| compound | symmetry | functional | remark | result |
|---|---|---|---|---|
| SnV4S8 | F-43m | DFT (r2SCAN) | With all its spins parallel, the crystal lies 45 meV per spin above this order in r2SCAN, which is far more than in the model. So its spins don't follow the model, and none of these values can be relied on | paramagnetic Curie temperature θp 307 K |
| monoclinic VSe3 | P21/m | DFT (r2SCAN) | - | paramagnetic Curie temperature θp -183 K |
| TlEuI3 | Cmcm | r2SCAN+U | - | paramagnetic Curie temperature θp 0.86 K |
| La2Co2Si2C | C2/m | DFT (r2SCAN) | With all its spins parallel, the crystal lies 16 meV per spin above this order in r2SCAN, which is far less than in the model. So its spins don't follow the model, and none of these values can be relied on | paramagnetic Curie temperature θp -21 K |
| tetragonal Nb5Cr4Fe | P4/mmm | DFT (r2SCAN) | - | paramagnetic Curie temperature θp 479 K; magnon bandwidth W 638 meV |
| Cr4V2O9 | P-3c1 | DFT (r2SCAN) | - | paramagnetic Curie temperature θp -135 K |
| monoclinic Eu2SiSe4 | P21/m | r2SCAN+U | - | paramagnetic Curie temperature θp -5.1 K |
| monoclinic La8CoIn2 | C2/m | DFT (r2SCAN) | - | paramagnetic Curie temperature θp 0.69 K |
| tetragonal ScTi3Sb2 | I4mm | DFT (r2SCAN) | - | paramagnetic Curie temperature θp 26 K |
| monoclinic NiRh2Ir | C2/m | DFT (r2SCAN) | With all its spins parallel, the crystal lies 10 meV per spin above this order in r2SCAN, which is far less than in the model. So its spins don't follow the model, and none of these values can be relied on | paramagnetic Curie temperature θp -23 K |
| tetragonal Ti2VIr | P4/mmm | DFT (r2SCAN) | - | paramagnetic Curie temperature θp 56 K |
| monoclinic La2Cr2C2N | C2/m | DFT (r2SCAN) | - | paramagnetic Curie temperature θp 59 K |